Calculated properties

We ran PBEsol+SOC on the (0001) facet of Co [P6/mmm] (3.2 Å thick layer) and found that its N(E) within ~0.2 eV of EF is 1.740 states/eV per atom, its highest spin magnetic moment among all atomic sites is 1.957 μ_B and its magnitude of the largest atomic orbital magnetic moment is 0.116 μ_B.
When Al4 La1 Lu3 O12 [Im-3m] is calculated with GGA-PBEsol (remark: doubtful: the cell and its end members may not have kept one structure), the mixing enthalpy with respect to Pm-3m LaAlO3 and Pm-3m LuAlO3 is 3.582 meV per atom.
We ran TPSS on Cl4 Cr1 Li2 [C2/c] (remark: not the ground state) and found that its highest spin magnetic moment among all atomic sites is 3.687 μ_B.
When the (110) surface of Hf3Ru2Ni [P4/mmm] (6.8 Å film) is calculated with GGA-PBEsol, the surface energy is 2.20 J m-2.
We ran BEEF-vdW on the (111) surface of Rb2PdF6 [Fm-3m] (19.8 Å film) and found that its CBM depth below vacuum is 4.85 eV.
We ran GGA-PBEsol on the (0 0 1) facet of Ge1 Ti1 V1 [P4/nmm] (14.0 Å thick layer) and found that its work function is 3.40 eV.
We ran MACE-MPA-0 (machine-learned potential) on a Sb substitutional on Ge in Cl6 Ge1 Li2 Pb1 [R3] (1-in-4 replacement) and found that its substitution energy E_sub is 0.63 eV.
When Co3Ag2PdSb6 [R-3] is calculated with HSE12, the V/N is 19.3 A^3/atom.